Crystal	Case	Functional	Remark	Si-29 contact hyperfine constant [MHz]	Anisotropic ²⁹Si hyperfine constant b (A∥ = a + 2b) [MHz]
4H-SiC	O_{i}–Mg_{Si} pair, 4H polytype, charge -1, spin 1/2, on the quasi-cubic site of Si, about Cs symmetry, nucleus: Si with 1 O at 1.63 Å and 3 C at 1.84 to 1.85 Å, 2.63 Å from the atom with the most spin	PBEsol on HSE06 geometries	the isotropic part lacks core polarization	-61.0	-3.98